Computed values

Q: What does r²SCAN give for Ti$_{3}$MnRh$_{2}$Ga$_{3}$ intermetallic [P$\bar{6}$2m]?
A: The average interband contribution to Im(ε) in the 800–2500 nm range is 20.

Task: estimate the r2SCAN+rVV10 result for PbYInCl6 [P-31c].
Answer: computed band-gap energy 3.76 eV

Task: estimate the r²SCAN result for CdZnS$_{2}$ (cadmium zinc sulfide) [Cm].
Answer: second-order elastic constant C$_{11}$ 115 GPa, second-order elastic constant C$_{12}$ 40.0 GPa, second-order elastic constant C$_{13}$ 51.6 GPa, second-order elastic constant C$_{22}$ 106 GPa, second-order elastic constant C$_{23}$ 54.8 GPa and second-order elastic constant C$_{33}$ 104 GPa

Q: What does r²SCAN give for Y3ZnC [Pnma]?
A: The second-order elastic constant C$_{11}$ is 138 GPa, the second-order elastic constant C$_{12}$ is 47.0 GPa, the second-order elastic constant C$_{13}$ is 47.8 GPa, the second-order elastic constant C$_{22}$ is 124 GPa, the second-order elastic constant C$_{23}$ is 58.1 GPa and the second-order elastic constant C$_{33}$ is 116 GPa.

Q: What does r2SCAN shifted to the HSE06 gap give for BaTeO$_{3}$ [P2$_{1}$/m]?
A: The n$_{∞}$ is 1.94, the optical permittivity ε$_{opt}$ is 3.77, the index of refraction n for 589 nm light is 1.99, the optical anisotropy Δn in the long-wavelength limit is 0.146, the Δn(589 nm) is 0.171 and the V-number is 24.

Task: estimate the r2SCAN+rVV10 result for AuBa$_{4}$Te$_{3}$ [Pmmm, #47].
Answer: Au atomic magnetic moment μ(Au) 0.09 μ_B

Task: estimate the GW (G0W0 from r2SCAN) result for PbZrO$_{4}$ (lead zirconium oxide) [I4$_{1}$/a].
Answer: computed band-gap energy 3.04 eV

Task: estimate the r2SCAN+rVV10 result for CrS2 [R3m].
Answer: G 30.1 GPa, Young's modulus E 72.6 GPa, Poisson's ratio 0.21, D$_{calc}$ 3.80 g/cm³, bulk modulus of elasticity 32.5 GPa and universal anisotropy index (5G_V/G$_{R}$ + K$_{V}$/K$_{R}$ − 6) 4.5

Q: What does r²SCAN give for ThCu$_{4}$Au intermetallic [F$\bar{4}$3m]?
A: The Bader volume averaged over Th sites is 19.7 Å3, the Bader volume averaged over Cu sites is 13.1 Å3 and the Bader volume averaged over Au sites is 21.6 Å3.

Task: estimate the r²SCAN result for La$_{3}$Cu$_{2}$Au$_{3}$ intermetallic [Cmcm].
Answer: formation enthalpy -0.65 eV atom⁻¹

Q: What does r²SCAN give for MgAgGa$_{2}$ intermetallic [C2/c]?
A: The 400–700 nm absorption cross section per volume of a sphere in water in the small-particle limit is 8.1 μm²/μm³ and the 700–1350 nm absorption cross section per volume of a sphere in water in the small-particle limit is 2.1 μm²/μm³.

Q: What does r²SCAN give for V$_{4}$InC$_{3}$ (vanadium indium carbide) [P6$_{3}$/mmc]?
A: The second-order elastic constant C$_{11}$ is 459 GPa, the second-order elastic constant C$_{12}$ is 117 GPa, the second-order elastic constant C$_{13}$ is 112 GPa, the second-order elastic constant C$_{33}$ is 387 GPa and the second-order elastic constant C$_{44}$ is 148 GPa.